Computed values

[r²SCAN with HSE06 band edges] calcium dioxide (C2/c, #15), oxygen-site vacancy: (0/-1) acceptor level above the valence band = 2.25 eV, (0/-1) acceptor level below the conduction band = 2.92 eV, (-1/-2) double acceptor level above the valence band = 2.50 eV, (-1/-2) double acceptor level below the conduction band = 2.67 eV
[PBE0] hexagonal La2O3 (P-3m1), Hf on La's site next to N on O's site (remark: Hf_La–N_O(+5) may not be converged): (+5/+3) transition level above the valence band = 1.96 eV
[DFT-r2SCAN] indium gallium zinc oxide (P2/m, #10), nitrogen-for-oxygen substitution, an ordered alloy: (0/-1) acceptor level above the valence band = 1.29 eV
[PBE0] m-hafnium(IV) oxide, tin-for-hafnium substitution complexed with interstitial nitrogen (remark: Sn_Hf–N_i(+5) may not be converged): (+5/+3) transition level above the valence band = 0.63 eV
[r²SCAN with HSE06 band edges] bismuth tungsten oxide (Pca21, #29), carbon-for-oxygen substitution, site 4a at 0.23 0.27 0.85: (+4/+3) transition level above the valence band = 2.04 eV, (+4/+3) transition level below the conduction band = 1.32 eV, (0/-2) transition level above the valence band = 2.55 eV, (0/-2) transition level below the conduction band = 0.80 eV
[r²SCAN with HSE06 band edges] orthorhombic dicalcium stannide, sodium-for-calcium substitution, site 4c at 0.16 0.25 0.57: (0/-1) acceptor level above the valence band = 0.01 eV, (0/-1) acceptor level below the conduction band = 0.38 eV
[r²SCAN with HSE06 band edges] BaSi6ON8 (Imm2), F on O's site (remark: further charges may be stable): (+1/-1) transition level above the valence band = 3.47 eV, (+1/-1) transition level below the conduction band = 2.15 eV
[r²SCAN with HSE06 band edges] beryllium diphosphide (C2/c, #15), interstitial hydrogen: (+1/-1) transition level above the valence band = 1.19 eV, (+1/-1) transition level below the conduction band = 0.36 eV